Computed values

We ran r2SCAN+rVV10 on SiH4 adsorption complex on hydroxylated α-Al2O3(0001) (5.1 terminal OH/nm², 5.1 bridging OH/nm²) (not dissociated, surface concentration 0.73E14 cm-2) and found that its minimum nonbonded Si(ads)···O(surf) distance is 3.05 Å and its largest change in silicon-hydrogen bond length on adsorption is 0.007 Å.

When SiH2Cl2 on β-Si3N4(0001) with surface coverages of 6.0 OH/nm² and 6.0 NH/nm² (not dissociated, surface concentration 0.67E14 cm-2) is calculated with r2SCAN+rVV10 (remark: the surface is metastable, as it has a lower form), the minimum nonbonded Si(ads)···O(surf) distance is 3.27 Å, the largest change in silicon-chlorine bond length on adsorption is -0.002 Å and the largest change in silicon-hydrogen bond length on adsorption is -0.002 Å.

When SiH2Cl2 adsorbate on a bare α-MoO3(010) slab (not dissociated, surface concentration 0.77E14 cm-2) is calculated with r2SCAN+rVV10 (remark: at best metastable, as a reacted form is lower in r2SCAN+rVV10), the minimum nonbonded Si(ads)···O(surf) distance is 3.16 Å, the largest change in silicon-chlorine bond length on adsorption is 0.006 Å and the largest change in silicon-hydrogen bond length on adsorption is -0.002 Å.

We ran r2SCAN+rVV10 on SiH3(NMe2) adsorbed on bare α-quartz SiO2(0001), closed by siloxane bridges (not dissociated, surface concentration 0.70E14 cm-2) and found that its minimum nonbonded Si(ads)···O(surf) distance is 3.20 Å and its largest change in silicon-nitrogen bond length on adsorption is 0.011 Å.

We ran r2SCAN+rVV10 on trisilylamine adsorbed on 4H-SiC(0001), with one OH on each top Si atom (not dissociated, surface concentration 1.02E14 cm-2) (remark: an idealized termination) and found that its minimum nonbonded Si(ads)···O(surf) distance is 3.22 Å.